We ran DFT (r2SCAN) on a Ga atom (bonded to 4 O; 3.34 Å from the defect) at interstitial H (charge -1; as a hydroxyl; nearest metals Zn at 2.4 Å, In at 2.6 Å, In at 3.0 Å, Ga at 3.2 Å and Ga at 3.2 Å) in a-InGaZnO4 at a low density of 5.24 g/cm³ (remark: not checked against measurements; a learned potential made the glass; metals trap two of the electrons, and in HSE06 such forms are almost never as stable as charge +1; includes a lasting rearrangement of the glass; without the cell's charged background, about 0.2 eV higher per unit of positive charge; with the core hole its sign may differ) and found that its initial-state Ga 1s binding-energy shift (relative to its element's mean in the defect-free film) is 0.06 eV and its initial-state Ga 1s binding-energy shift (relative to the same atom without the defect) is 0.12 eV.

When butanal adsorbed on dried amorphous SiO2, with strained, exposed Si and 1.4 free OH per nm² (coverage 0.69 per nm², intact) is calculated with r²SCAN+rVV10 (remark: this method missed its lab check; one small patch, and a learned potential made the glass; the surface is metastable, as it has a lower form; at best metastable, as a reacted form is lower in r2SCAN+rVV10), the adsorption energy (negative if bound) is -1.30 eV.